First-principles data

When InTa3O9 (Pnma) is calculated with r2SCAN meta-GGA, the electron effective mass me* along the a direction is 0.63 mₑ, the electron effective mass along b is 2.9 mₑ and the conduction-band effective mass along c is 12 mₑ.
We ran HSE06 hybrid DFT on Cl4CsOV (C2) and found that its calculated smallest direct band-gap energy Eg,dir is 2.54 eV and its calculated band gap with SOC is 2.54 eV.
We ran r2SCAN meta-GGA on Hf2N3Sc (P-3m1) and found that its volume per atom is 11.5 Å³/atom.
We ran r2SCAN+U+rVV10 on Cl6InSnTi (C2) and found that its occupied Sn 5s band center relative to the valence band maximum is -5.24 eV, its Sn 5p orbital occupancy per atom is 1.4, its Cl 3p orbital occupancy per atom is 5.4 and its occupied Cl 3p band center relative to the valence band maximum is -3.37 eV.
When BiCaISr (R-3m) is calculated with r2SCAN+rVV10, the ΔE(VB1–VB2) is 0.00 eV.
When Cu4Ge4Yb3 (Immm) is calculated with r2SCAN meta-GGA, the Bader volume averaged over Yb sites is 15.4 Å³, the Bader volume averaged over Cu sites is 14.8 Å³ and the Bader volume averaged over Ge sites is 21.5 Å³.
When CaLa4Se5 (I4/m) is calculated with r2SCAN+rVV10, the Im ε_inter at ħω = 0.5 eV is 31, the Im ε_inter at ħω = 0.75 eV is 7.6, the Im ε_inter at ħω = 1 eV is 3.7, the Im ε_inter at ħω = 1.25 eV is 2.2, the Im ε_inter at ħω = 1.5 eV is 1.9 and the Im ε_inter at ħω = 2 eV is 2.3.
When AsClF8 (C2/c) is calculated with r2SCAN+rVV10, the E_hull is 0.0 meV per atom, the cohesive energy is 2.84 eV/atom and the D_calc is 3.15 g/cm³. In experiments on AsClF8 (monoclinic), the density is 2.874 g/cm³ (single crystal, X-ray density, single-crystal X-ray diffraction).
We ran r2SCAN meta-GGA on GaIn2LaPd4 (R-3m) and found that its La 5d projected DOS at the Fermi level (states/eV per La atom) is 0.88, its La 4f projected DOS at the Fermi level (states/eV per La atom) is 0.077, its Pd 4d projected DOS at the Fermi level (states/eV per Pd atom) is 0.23, its In 5s projected DOS at the Fermi level (states/eV per In atom) is 0.073, its In 5p projected DOS at the Fermi level (states/eV per In atom) is 0.50 and its Ga 4s projected DOS at the Fermi level (states/eV per Ga atom) is 0.086.
We ran r2SCAN meta-GGA on In2PdRu (P4/mmm) and found that its Bader volume averaged over Ru sites is 18.2 Å³, its Bader volume averaged over Pd sites is 18.3 Å³ and its Bader volume averaged over In sites is 15.5 Å³.
When Ca2NiSi (Amm2) is calculated with r2SCAN meta-GGA, the Im ε_inter at ħω = 3 eV is 8.3 and the Im ε_inter at ħω = 5 eV is 5.4.
We ran r2SCAN+rVV10 on Br5In2Sc (C2/c) and found that its main component Vzz of the EFG tensor at Sc is 2.67 ×10²¹ V/m², its EFG asymmetry parameter η at the Sc site is 0.77, its magnitude of e²qQ/h at the Sc site is 14.2 MHz, its highest nuclear quadrupole resonance frequency of scandium is 2.85 MHz, its main component Vzz of the EFG tensor at In is -3.81 ×10²¹ V/m² and its EFG asymmetry parameter η at the In site is 0.93.